Computed values

triclinic NaCuSc2Cl8 (P-1, triclinic)
functional: r2SCAN+rVV10
electron effective mass along c: 0.73 m_e
effective mass of electrons at an angle of 5° to [1−10]: 8.9 m_e

orthorhombic Ba4RhSbO8 (Cmmm, orthorhombic)
functional: r2SCAN meta-GGA
electron effective mass along c: 0.56 m_e
electron effective mass along a: 0.61 m_e

CuBS2 (P21)
functional: r2SCAN meta-GGA
B quadrupolar coupling magnitude: 1.90 MHz
highest B NQR frequency: 0.970 MHz

CsRb(BF4)2 (R-3m)
functional: r2SCAN meta-GGA
V/N: 16.7 Å^3/atom

La2In3Bi3 (Pmmm)
functional: r2SCAN+rVV10
plasma frequency: 5.17 eV
root-mean-square Fermi velocity: 8.19 ×10⁵ m/s
resistivity–mean free path product (ρλ): 16.1 ×10⁻¹⁶ Ω m²
minimum plasma frequency: 3.69 eV
ħω_p (max): 6.13 eV
ρλ along the most favorable axis: 12.0 ×10⁻¹⁶ Ω m²

Fr2AgScF6 (Fm-3m)
functional: r2SCAN meta-GGA
electron density-of-states effective mass: 0.52 m_e
N_C (300 K): 9.5e+18 cm^-3
energy separation between the two lowest conduction bands: 1.41 eV
effective hole mass: 4.7 m_e
m*_DOS,h: 22 m_e
effective density of states in the valence band at room temperature: 2.7e+21 cm^-3

hexagonal ErCuSn (P63/mmc, hexagonal)
functional: r2SCAN meta-GGA
volume-specific absorption cross-section σ_abs/V of a small sphere in H₂O (400–700 nm): 20 μm²/μm³
volume-specific absorption cross-section σ_abs/V of a small sphere in H₂O (700–1350 nm): 4.7 μm²/μm³

SrLaS2F (P4/nmm)
functional: r2SCAN with spin–orbit coupling
SOC-induced valence-band spin splitting: 0.00 meV
valence-band spin-splitting coefficient α: 0.00 eV Å
conduction-electron spin splitting: 0.00 meV
spin-splitting strength α in the conduction band: 0.00 eV Å